{"compound": "a-SiO₂ with a surface OH coverage of 4.1 per nm²", "system": "reaction AlMe2(OiPr) → AlC4H10O* + CH3* (AlMe2(OiPr) = isopropoxodimethylaluminium), 1.45 nm² supercell, gas pressure 10 Pa", "method": "transition-state theory on ωB97M-V//r2SCAN+rVV10", "remark": "r2SCAN+rVV10 missed its lab check on sticking probabilities; one patch of a glass that a learned potential made; the adsorbed and transition states count from slightly different forms of the surface; the slab has a lower form; with estimated vibrations", "log10 of the site-normalised net rate (s⁻¹) at 150 °C, parallel reactions not considered": -30.4, "log10 of the site-normalised net rate (s⁻¹) at 250 °C, parallel reactions not considered": -22.3, "log10 of the site-normalised net rate (s⁻¹) at 350 °C, parallel reactions not considered": -19.0, "log10 of the site-normalised net rate (s⁻¹) at 450 °C, parallel reactions not considered": -16.8}